{"compound": "monoclinic zirconia", "system": "O interstitial next to a substitutional Si impurity at the Zr site (O(i)–Si(Zr)), charge -1, spin 1/2, about C1 symmetry, nucleus: Zr with 8 O at 2.07 to 2.40 Å, 2.26 Å from the atom with the most spin", "method": "PBEsol on HSE06 geometries", "remark": "this charge is never the stable one; the isotropic part is numerically unsure by about 3 MHz; the isotropic part lacks core polarization", "isotropic ⁹¹Zr hyperfine coupling a [MHz]": 9.48}
{"compound": "theta-alumina", "system": "Al vacancy defect next to a substitutional Mg impurity at the Al site (Vac(Al)–Mg(Al)), charge -1, spin 3/2, on the Al site with 4 O at a mean 1.77 Å and the Al site with 6 O at a mean 1.93 Å, about Cs symmetry, nucleus: O with 3 Al at 1.92 to 1.94 Å, 1 Mg at 2.13 Å and 1 O at 2.17 Å, 3.4 Å from the atom with the most spin", "method": "PBEsol on HSE06 geometries", "remark": "the ground state is unsure", "isotropic ¹⁷O hyperfine coupling a [MHz]": -7.51, "axial ¹⁷O hyperfine coupling b (A∥ = a + 2b) [MHz]": -22.0, "quadrupole coupling eQVzz/h of ¹⁷O [MHz]": -5.32, "net spin on the atom (in its Voronoi cell) [electrons]": 0.408}
{"compound": "gaseous ZnEtCl", "system": "name: chloro(ethyl)zinc", "method": "G0W0@ωB97X-D3(BJ)//ωB97X-D3(BJ)", "remark": "not checked against measurements", "binding energy of occupied level 8 (counted from the highest, with levels of like energy grouped) [eV]": 17.6, "binding energy of occupied level 9 (counted from the highest, with levels of like energy grouped) [eV]": 17.7, "binding energy of occupied level 10 (counted from the highest, with levels of like energy grouped) [eV]": 20.5, "binding energy of occupied level 11 (counted from the highest, with levels of like energy grouped) [eV]": 24.1, "binding energy of occupied level 12 (counted from the highest, with levels of like energy grouped) [eV]": 24.2}
{"compound": "amorphous Ga2O3", "system": "Ga atom (bonded to 5 O; to 4 O without the defect; 2.85 Å from the defect) at interstitial H (charge -1; as a hydroxyl; nearest metals Ga at 2.4 Å, Ga at 2.5 Å, Ga at 2.6 Å, Ga at 2.6 Å and Ga at 2.9 Å)", "method": "DFT (r2SCAN)", "remark": "such values missed their lab check; a learned potential made the glass; metals trap two of the electrons; includes a lasting rearrangement of the glass; the sign means little, as η is near 1", "quadrupole coupling C_Q of ⁷¹Ga [MHz]": 7.9, "field-gradient asymmetry η": 0.94}
{"compound": "aqueous conversion of [NbO(H3SiO4)2(OH)(H2O)2] (distorted octahedral, singlet, ligand bound by 2 O, protonated at O ×6) to [NbO(H3SiO4)2(OH)(H2O)] (square pyramidal, singlet, ligand bound by 2 O, protonated at O ×6)", "system": "balanced by liquid water; ligand, in any protonation state: silicate", "method": "PBE0-D3(BJ)/SMD//B3LYP-D4 with no outer waters", "remark": "not checked against measurements", "standard Gibbs energy change at 25 °C [kJ/mol]": 0.7}
{"compound": "titanium nitride (TiN)", "space_group": "#225", "system": "cleavage along a (100) plane doped with P at N sites, P at 2.79 atoms per nm² = 1 per 4 primitive cells of the plane, no net charge, fracture between atomic planes spaced 2.12 Å, Ti+N-terminated on both sides", "method": "DFT (r2SCAN)", "remark": "not checked against measurements", "change in the relaxed work of separation per P atom (its segregation energy from the crystal to the new surface, negative if it embrittles) [eV]": -3.67, "relative change in the relaxed work of separation (from the pure crystal's) [%]": -55.6, "relaxed work of separation (both faces together) [J/m²]": 1.314}
{"compound": "α-cristobalite SiO2(101) slab with 4.9 single Si–OH groups per square nanometer of surface", "system": "reaction O-H* + BCl3 + NMe3 → O-BCl2* + NMe3·HCl (first ligand exchange), A_cell = 1.63 nm²", "method": "HSE06-D3(BJ)//r²SCAN+rVV10 with a CCSD(T) cluster correction", "remark": "not checked against measurements; other bonds change too", "reaction energy (from the separated reactants to the separated products) [eV]": -1.33, "reaction energy (from the separated reactants to the adsorbed products, before desorption) [eV]": -2.67, "desorption energy of the gaseous product [eV]": 1.34}
{"compound": "In–P bond cleavage in In(OH)2(H2O)-PH2 (a cluster model of InP) by OH⁻ in aqueous solution", "system": "1 further explicit water, etchant at 1 mol/L, an alternative to the lowest path found, hydrolysis", "method": "PBE0-D3(BJ)/SMD//B3LYP-D4", "remark": "this method missed its lab check; the vibrations don't confirm a saddle; the metal has fewer neighbors than in many solids, so may react far more easily than its film; the metal may hold too few waters; with so few waters the barrier may be far off; ωB97M-V's barriers on metals are below measured ones", "Gibbs energy barrier at 25 °C (largest rise from the reactants or any minimum reached first) [kJ/mol]": 117.1}
{"compound": "hydroxylated cubic bixbyite In2O3(111) with 3.4 bridging OH groups per nm²", "system": "reaction O-H* + InCl3 → O-InCl2* + HCl (first ligand exchange), in-plane supercell area 1.78 nm²", "method": "rev-vdW-DF2//r²SCAN+rVV10", "remark": "r2SCAN+rVV10 missed its lab check on barriers; a barrierless path may exist; a higher saddle may lie on the way; the saddle may be that of another motion", "activation barrier (from the adsorbed state) [eV]": 1.56, "transition-state energy (relative to the separated reactants) [eV]": -0.70, "overall barrier (largest rise from any state to a later one, desorption included) [eV]": 1.98}
{"compound": "indium phosphide (InP)", "system": "P antisite on the In site next to a substitutional Be impurity at the In site (P(In)–Be(In)), charge 0, Cs symmetry, local vibrational mode: the highest of 13 found about its light atoms", "method": "HSE06 at r²SCAN's lattice", "remark": "further local modes may be missing", "harmonic wavenumber (64-site cell, one k-point) [cm-1]": 487}
{"compound": "amorphous InGaZnO4 with a surface OH density of 6.9 nm⁻²", "system": "band of the O-H stretch of OH bonded to Al and Zn (one mode per cell) at the reacting site after the step O-AlCl2* + H2O → O-AlCl(OH)* + HCl (earlier: AlCl3 monomer binds at O-H and loses Cl as HCl), 1.2 nm² per periodic cell", "method": "DFT-PBEsol", "remark": "such values missed their lab check in r2SCAN+rVV10; one small patch, and a learned potential made the glass; the product may have lower forms", "harmonic wavenumber [cm-1]": 3712}
{"compound": "transition state of the gas-phase addition W((CH3)3CN)2(N(CH3)2)2 + NH3 → W((CH3)3CNH)((CH3)3CN)(N(CH3)2)2(NH2)", "system": "singlet pathway", "method": "ωB97X-D3(BJ)", "magnitude of the imaginary frequency [cm-1]": 1515, "total Hirshfeld charge on the first reactant's atoms [e]": 0.07}
{"compound": "zinc oxide (ZnO)", "space_group": "#186", "system": "Na substituting for Zn at a c-type threading screw dislocation (TSD), [0001] Burgers vector, [0001] line, energetically preferred core among those found, defect–defect distance along the line 10.4 Å", "method": "DFT (r2SCAN)", "remark": "this method missed its lab check in Si", "binding energy to the dislocation (positive if they attract, Fermi level 0.1 eV above the valence band) [eV]": 1.73, "binding energy to the dislocation (positive if they attract, Fermi level 1.17 eV above the valence band) [eV]": 1.37}
{"compound": "RuCl4* + AlH3* -> AlH3Cl* + RuCl3* on Al/Ru-terminated RuAl (110)", "method": "harmonic transition-state theory on rev-vdW-DF2", "remark": "this method missed its lab check on barriers; only an estimate, as no saddle converged; further bonds break past the saddle", "log10 of the forward rate constant in s⁻¹ (200 °C, per site at unit coverages)": 2.5, "log10 of the forward rate constant in s⁻¹ (300 °C, per site at unit coverages)": 4.3, "log10 of the forward rate constant in s⁻¹ (400 °C, per site at unit coverages)": 5.6, "log10 of the backward rate constant in s⁻¹ (300 °C, per site at unit coverages)": 9.4}
{"compound": "N substituting for O near the a-Al2O3/a-InGaZnO4 interface", "system": "depth in a-InGaZnO4 = 6.6 Å, relative to interface 2", "method": "HISS", "remark": "one site in one model; includes a wider rearrangement of the stack; an unsure charge correction; the same calculation in HSE06 missed its lab check", "transition level above valence band of amorphous InGaZnO4 (+5/-1) [eV]": 2.51}
{"compound": "isolated Cu adatom at the B-type step (triangular microfacet) on Ag(111)", "method": "r²SCAN+rVV10", "distance to the nearest Ag atom (at the step's foot) [Å]": 2.50, "Bader charge (at the step's foot) [e]": 0.05, "magnitude of its Hirshfeld spin moment (at the step's foot) [μB]": 0.00}
{"compound": "Ga dangling bond with three N back-bonds plus an added H atom near the interface between SiO2 and GaN(1-100)", "system": "at a depth of 0.6 Å in the GaN from interface 1", "method": "DFT (r2SCAN)", "remark": "one site in one model; a lower structure may be missing; the passivant doesn't stay bonded at the defect; the defect moves or rebonds away from this site; its depth differs with its charge; not checked against measurements", "binding energy (positive if bound) relative to a free H atom (charge +1 before and after) [eV]": 1.85}
{"compound": "polar orthorhombic (Pca21) ZrO2 with Sc on 6.25% of the cation sites and W on 3.12% of the cation sites", "system": "stress-free, one quasi-random Zr29Sc2WO64 cell, lowest unconstrained path found for polarization reversal in 32 formula units", "method": "DFT (r2SCAN)", "remark": "not checked against measurements", "switching barrier [meV per formula unit]": 28.4}
{"compound": "ferroelectric orthorhombic hafnium oxide", "system": "H interstitial defect next to a substitutional Ta impurity at the Hf site (H(i)–Ta(Hf)), charge -1, spin 1/2, about C1 symmetry, nucleus: Hf with 7 O at 2.06 to 2.25 Å, 3.67 Å from the atom with the most spin", "method": "r²SCAN on HSE06 geometries", "remark": "hardly checked against measurements for such a metal; the electron may be partly the host's own; the isotropic part lacks core polarization", "isotropic ¹⁷⁷Hf hyperfine coupling a [MHz]": 5.03, "axial ¹⁷⁷Hf hyperfine coupling b (A∥ = a + 2b) [MHz]": 0.34}
{"compound": "aluminum nitride (AlN)", "system": "substitutional Sc impurity at the Al site next to a substitutional Ca impurity at the Al site (Sc(Al)–Ca(Al)), charge 0, spin 1/2, about C1 symmetry, nucleus: Sc with 5 N at 2.01 to 2.88 Å, part of the defect, 4.0 Å from the atom with the most spin", "method": "DD-PBE0 on HSE06 geometries", "remark": "transition-metal guests' couplings missed their lab check", "isotropic ⁴⁵Sc hyperfine coupling a [MHz]": -0.52, "axial ⁴⁵Sc hyperfine coupling b (A∥ = a + 2b) [MHz]": 0.28}
{"compound": "In-Zn-O in the amorphous phase (In:Zn at. ratio 2:1)", "system": "In atom (bonded to 5 O; 3.72 Å from the defect) at an O vacancy holding two H (charge +2; as one H on metal and a hydroxyl; the missing O was bonded to 4 In; nearest metals In at 1.9 Å, In at 2.0 Å, In at 2.4 Å, In at 2.6 Å and In at 3.3 Å)", "method": "LAK on r²SCAN geometries", "remark": "such values missed their lab check, which had only other elements; a learned potential made the glass; includes a lasting rearrangement of the glass", "quadrupole coupling C_Q of ¹¹⁵In [MHz]": -169}
{"compound": "decomposition of surface-bound CH3OH to surface-bound CH3O and H on Ru(0001) with 5.9 coadsorbed C2H5 per nm²", "system": "slab cell with a surface area of 1.02 nm²", "method": "rev-vdW-DF2", "remark": "this method missed its lab check on clean surfaces' barriers; it binds differently on the clean surface", "energy of the transition state less that on the clean surface, both relative to the gas [eV]": 0.54}
{"compound": "tetragonal SrTiO3", "space_group": "I4/mcm", "system": "Ni on Ti's site, charge -1, spin 1/2, about C1 symmetry, nucleus: O with 1 Ni at 1.90 Å, 1 Ti at 1.99 Å and 4 Sr at 2.65 to 2.77 Å, 1.9 Å from the atom with the most spin", "method": "r²SCAN on HSE06 geometries", "remark": "some of the distortion may be the host's own; in a test radical the isotropic part was over 25% off the all-electron value", "isotropic ¹⁷O hyperfine coupling a [MHz]": -9.90, "axial ¹⁷O hyperfine coupling b (A∥ = a + 2b) [MHz]": 3.39}
{"compound": "silicon (Si)", "system": "Ti interstitial defect (Ti(i)), charge 0, spin 1, about C3v symmetry, nucleus: Si with 4 Si at 2.33 to 2.41 Å and 1 Ti at 2.47 Å, 2.47 Å from the atom with the most spin, mean of 3 alike", "method": "DD-PBE0 on HSE06 geometries", "remark": "the ground state is unsure", "net spin on the atom (in its Voronoi cell) [electrons]": 0.043}